{"compound": "a-InGaZnO4 obtained at a quenching rate of 270 K ps⁻¹", "system": "In atom (neighbours O at 2.03, 2.18, 2.19, 2.20, 2.23 and 2.28 Å; nearest metal Ga at 3.11 Å; 4.41 Å from the defect) at an O vacancy with one H 3.7 Å away (charge 0; as H on metal; the missing O was bonded to 2 In and 1 Ga; the metals nearest to the vacant site are In at 2.0 Å, Zn at 2.2 Å, Zn at 2.6 Å, Zn at 2.7 Å and Ga at 2.9 Å)", "method": "LAK on r²SCAN geometries", "remark": "not checked against measurements; a learned potential made the glass; it may ionize in a larger cell; the isotropic part lacks core polarization", "isotropic ¹¹⁵In hyperfine coupling [MHz]": 97.0, "principal ¹¹⁵In hyperfine value (smallest in size) [MHz]": 94.0, "principal ¹¹⁵In hyperfine value (middle in size) [MHz]": 94.0, "principal ¹¹⁵In hyperfine value (largest in size) [MHz]": 103}
{"compound": "a-In-Ga-O (cation ratio In:Ga = 1:2)", "system": "In atom (neighbours O at 2.13, 2.13, 2.13, 2.17, 2.34 and 2.51 Å; nearest metal Ga at 3.17 Å; 4.41 Å from the defect) at an O vacancy holding one H (charge 0; as H on metal; the missing O was bonded to 3 Ga; nearest metals Ga at 1.6 Å, Ga at 1.9 Å, Ga at 2.3 Å, In at 3.3 Å and In at 3.7 Å)", "method": "LAK on r²SCAN geometries", "remark": "not checked against measurements; a learned potential made the glass; it may ionize in a larger cell; the isotropic part lacks core polarization; this form is never the stable one in HSE06", "isotropic ¹¹⁵In hyperfine coupling [MHz]": 194, "principal ¹¹⁵In hyperfine value (smallest in size) [MHz]": 191, "principal ¹¹⁵In hyperfine value (middle in size) [MHz]": 191, "principal ¹¹⁵In hyperfine value (largest in size) [MHz]": 199}